First-principles data

Within TASK, H interstitial (H_i) near the interface, nitrided SiO2 on 4H-SiC polar faces (in amorphous SiO2, 1.9 Å from interface 1 (nitrided SiO2 on Si-face 4H-SiC(0001)), bonded to 1 N for q = +1 and 1 Si for q = -1) (remark: one site in one model; shallow levels aren't counted) is found to have a q(EF = E_VBM), 4H-SiC of 1 e and a q(EF = EC), 4H-SiC of -1 e.